r2SCAN+U+V run on FeOCl in Cm, element: Fe finished: mean U by linear response in r2SCAN = 4.80 eV, mean V to the ligands by linear response in r2SCAN = 0.65 eV
r2SCAN+U+V run on potassium nickel palladium fluoride (K2NiPdF6) in P4/mbm, tetragonal, element: Pd finished: mean U by linear response in r2SCAN = 5.02 eV, mean V to the ligands by linear response in r2SCAN = 1.44 eV
r2SCAN+U+V run on Tl2NiCoCl6 in P4/mmm, element: Co finished: mean U by linear response in r2SCAN = 6.20 eV, mean V to the ligands by linear response in r2SCAN = 0.34 eV
r2SCAN+U+V run on ordered MnI1.5Cl0.5 in C2, monoclinic, element: Mn finished: mean U by linear response in r2SCAN = 3.84 eV, mean V to the ligands by linear response in r2SCAN = -0.31 eV